Calculated properties

free-standing ZrO₂ slab (parent phase: monoclinic P21/c, orientation: (001), cation layers: 6), in-plane lattice relaxed, with areas as cut, bare by one-shot HSE06 on r2SCAN+rVV10 orbitals and geometries (remark: not checked against measurements; the film left that phase as it relaxed, and what it became depends on the search; the k-mesh can miss a band edge) -> ionization energy averaged over both surfaces 9.04 eV, electron affinity referenced to the mean vacuum level of the two surfaces 3.18 eV, theoretical band gap (counting any surface states) 5.9 eV
substrate-free HfO₂ film with a thickness of 8 cation layers, cut parallel to the (101) plane of the polar Pca21 crystal, polar axis c, at +1.5% biaxial strain, bare by r2SCAN+rVV10 (remark: not checked against measurements; it may have no barrier to the lower form; only metastable; the k-mesh can miss a band edge) -> ionisation potential at the positive polar surface 4.66 eV, IP (P⁻ surface) 6.78 eV, electron affinity χ of the positively poled surface 1.86 eV, electron affinity (negative polarization face) 3.98 eV, theoretical band gap (counting any surface states) 2.8 eV
vacuum-separated Hf₀.₅Zr₀.₅O₂ (111) slab containing 5 cation planes and constructed from the nonpolar orthorhombic structure (space group Pbcn), indexed on a 4.9 × 5.7 × 5.2 Å cell, Hf and Zr in alternate planes, at +1.5% biaxial strain, bare by one-shot HSE06 on r2SCAN+rVV10 orbitals and geometries (remark: not checked against measurements; the k-mesh can miss a band edge) -> IE (higher-E_vac face) 7.69 eV, ionization potential (IP) at the face with the lower vacuum level 7.58 eV, depth of the conduction band minimum below the higher of the two surface vacuum levels 2.26 eV, electron affinity (E_vac − EC), lower-E_vac surface 2.14 eV, theoretical band gap (counting any surface states) 5.4 eV